{"compound": "zinc impurity at the asymmetric Σ9 CSL boundary on (111)/(-1-15), tilted about [1-10], in fcc Cu", "system": "substituted for Cu where the boundary is most open, one solute atom per 1.00 nm² of grain boundary", "method": "r2SCAN", "remark": "this method missed its lab check", "segregation energy ΔE_seg from a bulk Cu substitutional site (negative if bound) [eV]": -0.12}